First-principles data

Formula; Symmetry; System; Method; Remark; Result
O solute at an asymmetric (10 -6 -4 1)/(8 -6 -2 -9) boundary (θ = 70°) in HCP Ru; -; lowest-energy structure located, 1.99 solutes per nm²; DFT-PBEsol; "not checked against measurements; the solute changed the boundary's structure"; E_seg relative to the most stable site in bulk Ru, averaged per solute atom (negative if bound) -2.80 eV
amorphous In-Ga-Zn oxide (In:Ga:Zn = 3:1:1); -; "O atom (bonded to 1 In and 2 Ga; 2.42 Å from the defect) at an O vacancy holding one H (charge -1; as H on metal; the missing O was bonded to 3 In and 1 Ga; nearest metals Ga at 1.7 Å, In at 2.4 Å, In at 2.6 Å, In at 2.9 Å and In at 3.4 Å)"; LAK on r2SCAN geometries; "such values missed their lab check; a learned potential made the glass; it may ionize in a larger cell; metals trap two of the electrons, and in HSE06 such forms are almost never as stable as charge +1; includes a lasting rearrangement of the glass"; ¹⁷O quadrupolar coupling constant C_Q 4.59 MHz
palladium silicide (PdSi); Pnma, orthorhombic; 0.2 atomic percent excess silicon; r2SCAN + dilute-defect thermodynamics; this method missed its lab check on diffusion in compounds; "Q_eff for Pd vacancy-mediated diffusion, ∥ b, 300 °C (E_f + Em) 1.66 eV; Q_eff for Si vacancy-mediated diffusion, ∥ b, 300 °C (E_f + Em) 2.46 eV; Ea = E_f + Em for diffusion along [010] mediated by Pd antisite-vacancy pairs at 300 °C, effective value 5.49 eV; Q_eff for Pd interstitial-mediated diffusion, ∥ b, 300 °C (E_f + Em) 4.17 eV; Q_eff for Si interstitial-mediated diffusion, ∥ b, 300 °C (E_f + Em) 2.58 eV"
surface decomposition of Al(CH3)3Cl* to Al(CH3)3* + Cl* on the Al termination of RuAl(100); -; -; rev-vdW-DF2; "this method missed its lab check; an adsorbate has partly split"; Ea from the adsorbed reactant 0.04 eV
interstitial H in a non-crystalline In-Ga-Zn mixed oxide (In:Ga:Zn = 1:3:6 by moles of metal); -; Δμ = 0 relative to ½H2, EF = CBM, sample 8 with 154 atoms; DFT (r2SCAN); "a learned potential made the glass; not checked against measurements; includes a lasting rearrangement of the glass"; minimum formation energy across sites in the -1 charge state (O–H configuration with two electrons trapped nearby) 0.52 eV
hexagonal La2O3; P-3m1; N on O's site next to N on O's site, in its lowest form at each charge; DD-r2SCAN; "the pair may not be bound; not checked against measurements"; "(2+/2−) thermodynamic transition level above the valence band edge 3.45 eV; pressure dependence of the (+2/-2) level above EV, d(ET − EV)/dP -14 meV/GPa; pressure coefficient of the depth of the (+2/-2) charge transition level below the conduction band edge 17 meV/GPa"
amorphous InGaZnO4 with 6.9 OH groups/nm²; -; "N atom (bonded to 2 C and Zr, and to Ga of the surface; N-C 1.47 to 1.48 Å, N-Zr 2.26 Å, N-surface Ga 2.07 Å) of intact adsorbed ZrCp(NMe2)3, θ = 0.86 nm⁻²"; HSE06 ΔSCF on r2SCAN+rVV10 geometries; "not checked against measurements; one small patch, and a learned potential made the glass; the surface is metastable, as it has a lower form; at best metastable, as a reacted form is lower"; shift in N 1s binding energy from that of N bonded to 2 C and Zr in tris(dimethylamido)cyclopentadienylzirconium vapour 0.98 eV
Al3Ti(110) slab with one Mo atom substituted at the Ti site 1.3 Å below its Al-terminated surface; -; -; RPBE on rescaled rev-vdW-DF2 geometries; the same calculation in rev-vdW-DF2 missed its lab check on pure metals; "Mo-for-Ti substitution energy vs. solid molybdenum and titanium 0.07 eV; segregation energy E_seg with respect to the same type of site at a depth of 4.0 Å (negative if this site is favoured) -0.06 eV"
zinc oxide (ZnO); -; copper incorporated on the zinc sublattice paired with a zinc-site vacancy, minimum-energy configuration at every charge state; hybrid DFT (HSE06); not checked against measurements; "(−/2−) thermodynamic transition level above the valence band edge 1.17 eV; pressure dependence of the (-1/-2) level above EV, d(ET − EV)/dP 8 meV/GPa; pressure coefficient of the depth of the (-1/-2) charge transition level below the conduction band edge 8 meV/GPa"
N on O's site in amorphous In-Ga oxide (In:Ga = 2:1); -; at an O site originally bonded to Ga at 1.87 Å, Ga at 1.92 Å, In at 2.24 Å, Fermi level at the conduction band minimum, against ½N2 and ½O2; DD-PBE0; "a learned potential made the glass; not checked against measurements, and a related check on crystals missed; one site in one model; may include the glass's own relaxation"; "energy required to form the defect in charge state +1 4.90 eV; energy required to form the defect in charge state -1 3.71 eV"
Sn_Si in CoSi2(110) (Co/Si-terminated, site depth 3.8 Å); -; -; RPBE on rescaled rev-vdW-DF2 geometries; the same calculation in rev-vdW-DF2 missed its lab check on pure metals; energy to substitute tin for silicon, with solid α-tin and solid silicon as reservoirs 1.71 eV
elementary step TiBr* → Ti* + Br* on the Al-terminated (110) surface of γ-phase TiAl; -; -; harmonic transition-state theory on optB88-vdW//rev-vdW-DF2; the same calculation in rev-vdW-DF2 missed its lab check on barriers; "log10 of the rate constant of the forward reaction in s⁻¹ at 200 °C 2.8; log10 of the rate constant of the forward reaction in s⁻¹ at 300 °C 4.5; log10 of the rate constant of the forward reaction in s⁻¹ at 400 °C 5.6; log10 of the reverse reaction rate per site in s⁻¹ at unit coverages and 300 °C 12.1"
Br-terminated Si(001)-(2×1) except at the reaction site; -; reaction Si2H6(g) → SiH3* + SiH3* (dissociative adsorption) at the two atoms of one dimer (bare Si and bare Si), lateral cell area of 2.36 nm²; HSE06-D3(BJ)//r2SCAN+rVV10 with a ωB97M-V cluster correction; r2SCAN+rVV10 missed its lab check on barriers; "activation barrier relative to the adsorbed state 0.86 eV; apparent barrier referenced to separated reactants 0.13 eV; energy barrier of the reverse step 2.79 eV; max(Ej − Ei) over all states i and later states j of the reaction path 0.86 eV"
Gd,Ti-codoped polar orthorhombic (Pca2_1) HfO2 with Gd on 12.5% and Ti on 6.25% of the cation sites and compensating vacancies on 3.12% of the O sites; -; stress-free, single Hf26Gd4Ti2O62 special quasirandom structure, collective polarization reversal through the Pbcm intermediate with oxygen crossing the cation planes; r2SCAN+rVV10; "not checked against measurements; the polar phase is strongly distorted"; "polarization switching barrier 155.2 meV per formula unit; energy of the polarization-reversed state with respect to the starting state, for a fixed dopant arrangement 43.8 meV per formula unit; spontaneous polarisation along c, taken as half the switched charge 70.1 μC cm⁻²"
product complex (PC) for the ligand exchange MoO2F2(g) + AlCl3(g) → MoO2ClF(g) + AlCl2F(g); -; calculated as a singlet; ωB97M-V//ωB97X-D3(BJ); not checked against measurements; relative enthalpy ΔH at 298 K (isolated reactants taken as zero) -128.3 kJ/mol
3-layer stack of BN in Ab Ca Ac stacking; -; stacking listed bottom to top, anions in uppercase; optB86b-vdW; not checked against measurements; "avg. ESP at layer 2 atoms minus avg. ESP at layer 1 atoms (bottom-up numbering) -115.7 mV; avg. ESP at layer 3 atoms minus avg. ESP at layer 2 atoms (bottom-up numbering) -25.0 mV"
α-cristobalite SiO2(101) at a surface fluorine density of 4.9 nm⁻²; -; reaction Si* + F* + NH3(g) → Si(NH2)* + HF(g) at a top Si atom (originally bonded to 3 O and 1 F), A = 1.63 nm² per surface cell; HSE06-D3(BJ)//r2SCAN+rVV10; not checked against measurements; ligand uptake energy (negative = exothermic) 0.67 eV
β-Si3N4; P63/m; La on Si's site, charge -1, La relaxed off the site, like an interstitial beside a vacancy, no free-carrier scattering, 1e20 defects/cm³; r2SCAN + T-matrix and Boltzmann transport; "this method missed its lab check on dopants that give free carriers; the defect's scattering is probably a little low; this method makes the pure crystal's conductivity far too high"; "average inverse relaxation time for phonon-defect scattering at 2 THz (force-constant change ΔK only) 2.3 ns⁻¹; average inverse relaxation time for phonon-defect scattering at 3 THz (force-constant change ΔK only) 30 ns⁻¹; average inverse relaxation time for phonon-defect scattering at 4 THz (force-constant change ΔK only) 79 ns⁻¹; average inverse relaxation time for phonon-defect scattering at 6 THz (force-constant change ΔK only) 190 ns⁻¹; average inverse relaxation time for phonon-defect scattering at 8 THz (force-constant change ΔK only) 220 ns⁻¹; average inverse relaxation time for phonon-defect scattering at 12 THz (force-constant change ΔK only) 200 ns⁻¹"
Ge-centred dangling bond with Si₂Ge back-bonds near the SiO2/Si0.5Ge0.5(001) interface with Si0.5Ge0.5 at its own relaxed lattice constant; -; 1.4 Å into the Si0.5Ge0.5 from interface 1, total charge 0, reaction: Ge• + H2 → Ge-H + H; LC-ωPBE; "one path at one site in one model; the released atom ends up bonded, not free; an end point may not be fully relaxed; the same calculation in HSE06 missed its lab check"; "energy of the initial state with respect to the neutral dangling bond plus free H2 0.25 eV; TS energy referenced to the separated reactants, neutral dangling bond and gas-phase H2 1.51 eV; EFS − E(DB⁰) − E(H2, gas) 0.58 eV; reaction energy from isolated reactants to isolated products 1.29 eV"
gallium arsenide (GaAs); F-43m, cubic; biaxial tension, εxx = εyy, σzz = 0, z ⊥ (111); DFT (r2SCAN); -; "in-plane Cauchy stress (σ1 + σ2)/2 under 0.8% biaxial strain 1.32 GPa; in-plane Cauchy stress (σ1 + σ2)/2 under 2% biaxial strain 3.14 GPa; in-plane Cauchy stress (σ1 + σ2)/2 under 4% biaxial strain 5.75 GPa; in-plane Cauchy stress (σ1 + σ2)/2 under 6% biaxial strain 7.81 GPa; in-plane Cauchy stress (σ1 + σ2)/2 under 8% biaxial strain 9.44 GPa; in-plane Cauchy stress (σ1 + σ2)/2 under 10% biaxial strain 10.7 GPa"
neutral V atom interacting with a neutral Pt atom in vacuum; -; zero of energy at infinitely separated atoms, lowest electronic state obtained; scalar-relativistic CCSD(T); not checked against measurements; "interatomic potential at 0.35 Å 6662.9 eV; interatomic potential at 0.4 Å 4542.9 eV; interatomic potential at 0.45 Å 3184.0 eV; interatomic potential at 0.5 Å 2296.9 eV; interatomic potential at 0.6 Å 1263.5 eV; interatomic potential at 0.7 Å 706.6 eV"
neutral P atom interacting with a neutral Ge atom in vacuum; -; zero of energy at infinitely separated atoms, lowest electronic state obtained; scalar-relativistic CCSD(T); not checked against measurements; "interatomic potential at 0.2 Å 9094.9 eV; interatomic potential at 0.25 Å 5680.2 eV; interatomic potential at 0.3 Å 3682.9 eV; interatomic potential at 0.35 Å 2481.8 eV; interatomic potential at 0.4 Å 1743.2 eV; interatomic potential at 0.45 Å 1271.3 eV"
gaseous CH2FCl; -; name: chlorofluoromethane; B2GP-PLYP-D3(BJ)//ωB97X-D3(BJ); -; "vertical IP 11.77 eV; first adiabatic ionization energy 11.56 eV"
(NH2 + H)/AlN(10-10) at full coverage (one NH2 atop each surface Al, one H atop each surface N); -; "band of the bend of NH bonded to Al and Hf (the higher in wavenumber of 2 such; one mode per cell) at the reacting site after the step N-H* + HfCl4 → N-HfCl3* + HCl, A_cell = 0.9 nm²"; HSE06-D3(BJ); the product may have lower forms; harmonic wavenumber 995 cm^-1
gaseous RhCp(CO)(NMe3); -; name: carbonyl(cyclopentadienyl)(trimethylamine)rhodium; binary-encounter-Bethe (BEB) theory on Hartree-Fock orbitals with an ωB97M-V threshold; "not checked against measurements; Hartree-Fock's electronic state may differ from DFT's"; "total electron ionization (EI) cross-section maximum 29.8 Å²; electron energy at the ionization cross section maximum 78 eV"
monoclinic HfO2; P2_1/c, monoclinic; iridium interstitial, M_tot = 1 μ_B at q = 0, M_tot = 0 μ_B at q = -1, metastable state at q = 0; DFT (r2SCAN); one charge is never the lowest (negative U); "generalised configuration coordinate offset ΔQ between the 0 and -1 charge states 2.74 amu^½ Å; largest single-atom relaxation between charge states 0 and -1 0.15 angstrom"
neutral Sr atom interacting with a neutral Mo atom in vacuum; -; lowest electronic state found, unrestricted calculation; scalar-relativistic r2SCAN; -; "⟨S²⟩ at 0.8 Å 0.00; ⟨S²⟩ at 0.9 Å 0.00; ⟨S²⟩ at 1 Å 2.01; ⟨S²⟩ at 1.1 Å 2.01; ⟨S²⟩ at 1.2 Å 2.01; ⟨S²⟩ at 1.3 Å 2.01"
gas-phase reaction Si3H8 + HF → SiH2(SiH3)F + SiH4; -; -; CCSD(T)//PBE0-D3(BJ); "not checked against measurements; the barrier from the reactants' complex may be much higher"; enthalpy of activation, ΔH‡, at T = 298 K for a single step, with separated reactants as the zero of enthalpy 159.8 kJ/mol
initially clean NiSi(010) (Pnma setting, b the shortest axis) after adsorption of 3.5 Br/nm²; -; reaction 1/2 Br2(g) → Br(surface), A = 1.13 nm² per surface cell; rev-vdW-DF2//r2SCAN+rVV10; "not checked against measurements; a rebuilt layer, which a real surface needn't reach; the starting surface has a lower form"; "coverage-averaged reaction energy, 0 → this coverage -1.86 eV; average reaction energy from 0.9 per nm² to this coverage -1.82 eV"
gas-phase reaction Ca(OtBu)2 → Ca(OtBu) + OtBu; -; -; a collision-limit estimate on ωB97M-V//PBE0-D3(BJ); not checked against measurements; "log10 k∞ (s⁻¹), upper bound, 200 °C -27.2; log10 k∞ (s⁻¹), upper bound, 300 °C -19.2; log10 k∞ (s⁻¹), upper bound, 400 °C -13.6"
Σ27 (552)[1-10] symmetric tilt grain boundary in CsCl-type RhAl; -; -; DFT (r2SCAN); not checked against measurements; work of separation 2.89 J m-2
cyclo[C(CH2CH3)CH2CH2CH2CH]* on Rh(211); -; -; RPBE//rev-vdW-DF2; the same calculation in rev-vdW-DF2 missed its lab check; "energy of adsorption (negative = exothermic) -0.46 eV; E_form using CH4 gas and H2 gas as references 6.34 eV"